[HISS] regular Si-O bond near the SiO₂/4H-SiC(112̄0) interface, 0.2 Å into the 4H-SiC from interface 1, total charge 0, reaction: Si-O + H2O → Si-OH + H-O (remark: one path at one site in one model; may include a change elsewhere in the stack; not checked against measurements): initial-state energy on the reaction path, measured from the bare neutral site and isolated H₂O = -0.14 eV, transition-state energy, ETS, with the bare neutral site and H₂O in the gas phase as the energy zero = 3.33 eV